Simulation summary

[r2SCAN meta-GGA] CoFe14Ge (Cmmm): magnitude of e²qQ/h at the Ge site = 9.46 MHz, highest zero-field quadrupole resonance frequency of the Ge nuclei = 1.48 MHz
[r2SCAN meta-GGA] AlMgO5P (P2_1/c): magnitude of e²qQ/h at the Al site = 5.67 MHz, highest zero-field quadrupole resonance frequency of the Al nuclei = 1.67 MHz, electric field gradient Vzz at P = 1.61 ×10²¹ V/m², quadrupole asymmetry parameter for phosphorus = 0.03
[r2SCAN meta-GGA] AsF5Sr (Pbcm): magnitude of e²qQ/h at the As site = 151 MHz, highest zero-field quadrupole resonance frequency of the As nuclei = 75.5 MHz
[r2SCAN meta-GGA] Nb6Ta2Ti (C2/m): magnitude of e²qQ/h at the Ta site = 133 MHz, highest zero-field quadrupole resonance frequency of the Ta nuclei = 28.0 MHz
[r2SCAN+rVV10] Cl8Cs4NaRb3 (R-3m): magnitude of e²qQ/h at the Na site = 0.268 MHz, highest zero-field quadrupole resonance frequency of the Na nuclei = 0.134 MHz
[r2SCAN meta-GGA] CrHf6In2 (P-62m): magnitude of e²qQ/h at the In site = 318 MHz, highest zero-field quadrupole resonance frequency of the In nuclei = 53.0 MHz
[r2SCAN meta-GGA] Ac3Mg2VO9 (P-3m1): magnitude of e²qQ/h at the V site = 0.632 MHz, highest zero-field quadrupole resonance frequency of the V nuclei = 0.135 MHz
[r2SCAN+U] CsK2O5Pu (Immm): magnitude of e²qQ/h at the K site = 2.98 MHz, highest zero-field quadrupole resonance frequency of the K nuclei = 1.55 MHz
[r2SCAN+rVV10] C13H18BF4NO2 (P2_1): magnitude of e²qQ/h at the N site = 0.725 MHz, highest zero-field quadrupole resonance frequency of the N nuclei = 0.653 MHz
[r2SCAN meta-GGA] Bi2La3Rh4Sb2 (P-3m1): magnitude of e²qQ/h at the Sb site = 111 MHz, highest zero-field quadrupole resonance frequency of the Sb nuclei = 33.2 MHz
[r2SCAN meta-GGA] BaInMg (Pnma): magnitude of e²qQ/h at the Mg site = 1.10 MHz, highest zero-field quadrupole resonance frequency of the Mg nuclei = 0.329 MHz, electric field gradient Vzz at In = -3.01 ×10²¹ V/m², quadrupole asymmetry parameter for indium = 0.50, magnitude of e²qQ/h at the In site = 56.2 MHz, highest zero-field quadrupole resonance frequency of the In nuclei = 9.17 MHz
[r2SCAN meta-GGA] V3Mo2Cr2 (C2/m): magnitude of e²qQ/h at the Cr site = 1.75 MHz, highest zero-field quadrupole resonance frequency of the Cr nuclei = 0.908 MHz
[r2SCAN meta-GGA] SrGaSn (P-6m2): magnitude of e²qQ/h at the Ga site = 4.13 MHz, highest zero-field quadrupole resonance frequency of the Ga nuclei = 2.07 MHz, electric field gradient Vzz at Sn = -10.3 ×10²¹ V/m², quadrupole asymmetry parameter for tin = 0.00
[r2SCAN meta-GGA] Al2Sr2Zn3 (C2/m): magnitude of e²qQ/h at the Al site = 3.94 MHz, highest zero-field quadrupole resonance frequency of the Al nuclei = 1.07 MHz
[r2SCAN+rVV10] MnOSe (Pnma): magnitude of e²qQ/h at the O site = 2.00 MHz, highest zero-field quadrupole resonance frequency of the O nuclei = 0.598 MHz, electric field gradient Vzz at Se = 8.52 ×10²¹ V/m², quadrupole asymmetry parameter for selenium = 0.63
[r2SCAN meta-GGA] Hf3IrSb2Zr3 (P-62m): magnitude of e²qQ/h at the Zr site = 25.6 MHz, highest zero-field quadrupole resonance frequency of the Zr nuclei = 7.11 MHz, electric field gradient Vzz at Sb = -0.72 ×10²¹ V/m², quadrupole asymmetry parameter for antimony = 0.00, magnitude of e²qQ/h at the Sb site = 9.41 MHz, highest zero-field quadrupole resonance frequency of the Sb nuclei = 2.82 MHz
[r2SCAN+rVV10] Cs9InO4 (I4/mcm): magnitude of e²qQ/h at the O site = 3.64 MHz, highest zero-field quadrupole resonance frequency of the O nuclei = 1.09 MHz
[r2SCAN+rVV10] AsCsS2 (C2/c): magnitude of e²qQ/h at the As site = 132 MHz, highest zero-field quadrupole resonance frequency of the As nuclei = 73.4 MHz, electric field gradient Vzz at S = 14.2 ×10²¹ V/m², quadrupole asymmetry parameter for sulfur = 0.87, magnitude of e²qQ/h at the S site = 23.9 MHz, highest zero-field quadrupole resonance frequency of the S nuclei = 13.4 MHz
[r2SCAN meta-GGA] CoGa2Hf3Zr3 (P-62m): magnitude of e²qQ/h at the Zr site = 34.5 MHz, highest zero-field quadrupole resonance frequency of the Zr nuclei = 10.1 MHz, electric field gradient Vzz at Co = 9.48 ×10²¹ V/m², quadrupole asymmetry parameter for cobalt = 0.00, magnitude of e²qQ/h at the Co site = 96.3 MHz, highest zero-field quadrupole resonance frequency of the Co nuclei = 20.6 MHz
[r2SCAN+U] Al4B2CoO10 (P2_1/c): magnitude of e²qQ/h at the B site = 0.416 MHz, highest zero-field quadrupole resonance frequency of the B nuclei = 0.229 MHz
[r2SCAN+rVV10] Ba2InSbSe5 (Cmc2_1): magnitude of e²qQ/h at the Sb site = 178 MHz, highest zero-field quadrupole resonance frequency of the Sb nuclei = 53.2 MHz
[r2SCAN meta-GGA] Mn2PdTe4 (C2/m): magnitude of e²qQ/h at the Pd site = 11.9 MHz, highest zero-field quadrupole resonance frequency of the Pd nuclei = 3.48 MHz
[r2SCAN meta-GGA] BaLaPt2Zn2 (P-3m1): magnitude of e²qQ/h at the La site = 3.29 MHz, highest zero-field quadrupole resonance frequency of the La nuclei = 0.705 MHz, electric field gradient Vzz at Zn = 9.27 ×10²¹ V/m², quadrupole asymmetry parameter for zinc = 0.00, magnitude of e²qQ/h at the Zn site = 27.3 MHz, highest zero-field quadrupole resonance frequency of the Zn nuclei = 8.20 MHz
[r2SCAN+U] F9Tl3VZn2 (P-3m1): magnitude of e²qQ/h at the V site = 0.033 MHz, highest zero-field quadrupole resonance frequency of the V nuclei = 0.007 MHz